Computed values

According to HSE06 hybrid DFT, lithium chromite (LiCrO2) (space group C2/m) has a magnetic moment of 0.00 Bohr magnetons per atom.